Calculated properties

[r2SCAN] HfTaSi [I4/mmm, No. 139]: lattice constant a = 3.823 Å, lattice constant c = 14.54 Å, density = 12.11 g/cm³, mean distance to the nearest neighbour = 2.726 Å, shortest distance between two atoms = 2.704 Å